DFT results

PBE gives the (10-10) surface of CrMnTe2 (space group P-3m1) (7.1 Å film) a work function of 4.4 eV.

PBEsol predicts that the (100) facet of monoclinic ordered Mg0.6Zn0.4O (space group C2/m) (thickness t = 12.9 Å) has a work function of 5.1 eV.

PBEsol gives the (010) facet of monoclinic ordered In0.5Ga0.5Sb (space group Cm) (thickness t = 5.8 Å) a work function of 4.4 eV.

vdW-DF-cx predicts that a (111) film of TiPt3 (about 9 Å thick, with Pd for the outermost Pt) has a work function of 5.0 eV.

r²SCAN+rVV10 predicts that the (11-20) facet of trigonal ordered W0.5Mo0.5N (space group P3m1) (thickness t = 4.4 Å) has a work function of 3.6 eV.

PBEsol predicts that a (110) film of W (about 13 Å thick, with Co for the outermost W) has a work function of 4.3 eV.

PBEsol gives the (110) facet of tetragonal Hg2Mg (space group I4/mmm) (thickness t = 8.3 Å) a work function of 3.4 eV.

r2SCAN gives a two-dimensional (2D) nanosheet of rhombohedral ScGeBiTe4 (space group R3m) (2L) (remark: doubtful) a work function of 6.0 eV.

r2SCAN gives the (0001) facet of hcp Au (thickness t = 21.9 Å) a work function of 5.2 eV. In the lab, Au (phase not stated) shows a work function of 5.1 eV (typical value, very clean surface).

r2SCAN predicts that the (010) facet of orthorhombic NiPdGe (space group Amm2) (thickness t = 16.6 Å) has a work function of 4.7 eV.

PBEsol predicts that the (110) facet of L10 NiCu (thickness t = 5.2 Å) has a work function of 5.0 eV.

PBEsol gives the (0001) surface of TaGe2 (space group P6222) (4.5 Å film) a work function of 4.4 eV.

PBEsol gives Cl substituting for Se in a sheet of GeSb2SeTe3 (1 in 4) (remark: doubtful) a work function of 5.0 eV.

PBE predicts that a thin (111)-oriented layer of Bi2Au (roughly 8 Å in thickness, outermost Bi sites occupied by Ag) has a work function of 4.5 eV.

r2SCAN gives the (110) facet of tetragonal AlCoRhTi (space group P4mm) (thickness t = 4.2 Å) a work function of 4.6 eV.

r2SCAN gives the (010) facet of orthorhombic NiSi (space group Pmmn) (thickness t = 8.2 Å) a work function of 4.9 eV. Measurements on NiSi (Pnma) find a work function of 4.82 eV.

PBEsol gives the (001) facet of monoclinic CuCoTe4 (space group P21/c) (thickness t = 6.3 Å) a work function of 4.7 eV.

r²SCAN+rVV10 gives the (110) facet of B2 AgSc (space group Pm-3m) (thickness t = 12.0 Å) a work function of 3.8 eV.

PBEsol gives the (110) facet of monoclinic Cu2SrN2 (space group P2/m) (thickness t = 7.5 Å) a work function of 3.5 eV.

PBE gives the (110) facet of tetragonal Zr2HfN3 (space group I4/mmm) (thickness t = 6.8 Å) a work function of 1.9 eV.

PBEsol predicts that the (0001) surface of Ni2In3 (space group P-3m1) (10.6 Å film) has a work function of 4.2 eV.

PBEsol gives the (010) facet of orthorhombic NiFeF4 (space group Cmmm) (thickness t = 6.7 Å) a work function of 5.5 eV.

PW91 predicts that the (100) surface of Mn2NiSi (space group I-4m2) (5.4 Å film) has a work function of 4.5 eV.

PBEsol predicts that the (001) surface of Ni2GeSi (space group P21/m) (11.3 Å film) has a work function of 4.5 eV.